First-principles data

With MACE-MPA-0 (machine-learned potential), we obtain for Mg₂SnZn₂O₅ (space group R3m, #160) (remark: without LO-TO splitting) a highest Γ-point phonon frequency of 560 cm^-1.
With PBE, we obtain for CdZnTe₂ (space group R3m, #160) (biaxially strained by +1% in the (0001) plane) (remark: without LO-TO splitting) a highest Γ-point phonon frequency of 163 cm^-1.
Calculations on Hg2Cd (space group I4/mmm) with PBE (remark: without LO-TO splitting) yield a highest Γ-point phonon frequency of 60 cm^-1.
Calculations on inverse perovskite Ca₃SnO with LDA (remark: without LO-TO splitting) yield a highest Γ-point phonon frequency of 325 cm^-1.
Calculations on HfTiSe₄ (space group P-3m1, #164) with PBE+D3(BJ) (remark: without LO-TO splitting) yield a highest Γ-point phonon frequency of 289 cm^-1.
With PBEsol, we obtain for Ti₂SiGe (space group P2/m, #10) (biaxially strained by +3% in the (001) plane) (remark: without LO-TO splitting) a highest Γ-point phonon frequency of 322 cm^-1.
Calculations on Hg₂SSe (space group P-4m2, #115) with PET-MAD-S 1.6 (machine-learned potential) (remark: without LO-TO splitting) yield a highest Γ-point phonon frequency of 217 cm^-1.
Calculations on VNbC₂ (space group P-6m2, #187) (same cell size and shape as TaNbC₂) with MACE-MPA-0 (machine-learned potential) (remark: without LO-TO splitting) yield a highest Γ-point phonon frequency of 528 cm^-1.
With MACE-MPA-0 (machine-learned potential), we obtain for ZnCdGaAl₃O₈ (space group R3m, #160) (under biaxial strain of +1.5% in the (0001) plane, other dimensions fixed) (remark: without LO-TO splitting) a highest Γ-point phonon frequency of 731 cm^-1.
With PBEsol, we obtain for GeSiC₂ (space group R3m, #160) (remark: without LO-TO splitting) a highest Γ-point phonon frequency of 803 cm^-1.
With PBEsol, we obtain for MnFe₂Ni₉ (space group P-3m1, #164) (remark: without LO-TO splitting) a highest Γ-point phonon frequency of 302 cm^-1.
Calculations on HInO2 (space group Pmn21) (-1.2% biaxial strain in the (001) plane) with PBE (remark: without LO-TO splitting) yield a highest Γ-point phonon frequency of 2306 cm^-1.
With PBE, we obtain for CdZnSe₂ (space group P3m1, #156) (remark: without LO-TO splitting) a highest Γ-point phonon frequency of 195 cm^-1.
With PBE, we obtain for zinc silicon nitride (ZnSiN₂) (space group R3m, #160) (remark: without LO-TO splitting) a highest Γ-point phonon frequency of 985 cm^-1.
With PBEsol, we obtain for HfN (space group P63/mmc) (remark: without LO-TO splitting) a highest Γ-point phonon frequency of 667 cm^-1.
Calculations on GeSiN₂O (space group Cc, #9) (-2% uniaxial deformation along [010]) with PBEsol (remark: without LO-TO splitting) yield a highest Γ-point phonon frequency of 979 cm^-1.